Computed values

| Formula | System | Functional | Remark | Nearest Rh neighbour distance from the Nb solute [angstrom] | Bader charge of the Nb solute [e] | Hirshfeld magnetic moment of the niobium solute [μ_B] | Site volume of the Nb solute from Voronoi tessellation [Å3] |
|---|---|---|---|---|---|---|---|
| niobium at the coincidence-lattice interface of rhodium (111) with the titanium-terminated (111) face of TiN | most stable solute position, Γ = 1/1.00 atoms/nm², 16:13 interface supercell, twisted by 13.9°, TiN lattice strained -0.4% and -0.4% | r²SCAN | an idealized interface, with no sites tried inside the TiN | 2.66 | 1.49 | 0.00 | 14.0 |